Calculated properties

Compound	Theory	Remark	Result
Si-terminated CoSi2(111) surface with one Si atom at 4.5 Å depth replaced by P	rev-vdW-DF2	this method missed its lab check on pure metals; the thin clean slab is slightly more stable with its upper planes slid	energy change on replacing one silicon atom with phosphorus drawn from gaseous PH3 less 3/2 H2, the removed atom going to solid silicon -0.22 eV; energy change on moving the impurity to this site from an equivalent site 6.1 Å below the surface 0.01 eV
Hf in place of one Sc atom 2.6 Å below the Al/Sc-terminated Al3Sc(111) surface	r²SCAN+rVV10 on rescaled rev-vdW-DF2 geometries	the same calculation in rev-vdW-DF2 missed its lab check on pure metals	Hf-for-Sc substitution energy vs. solid hafnium and scandium 0.09 eV; energy change on moving the impurity to this site from an equivalent site 4.9 Å below the surface -0.01 eV
single Al antisite atom on the Ta sublattice, 1.3 Å beneath the Al-terminated (110) surface of Al3Ta	rev-vdW-DF2	this method missed its lab check on pure metals	Al-for-Ta substitution energy vs. solid aluminum and tantalum 1.33 eV; energy change on moving the impurity to this site from an equivalent site 4.0 Å below the surface -0.55 eV
Ti_Ru defect 0.7 Å below the Ru(10-10) surface	r²SCAN+rVV10 on rescaled rev-vdW-DF2 geometries	the same calculation in rev-vdW-DF2 missed its lab check on pure metals	Ti-for-Ru substitution energy vs. solid titanium and ruthenium -1.68 eV; energy change on moving the impurity to this site from an equivalent site 4.6 Å below the surface -0.52 eV